We ran r2SCAN+rVV10 on the (10-10) surface of wurtzite (P63mc) GaN (adsorbate-free, lowest-γ termination found) (remark: not checked against measurements) and found that its surface energy is 2.10 J/m².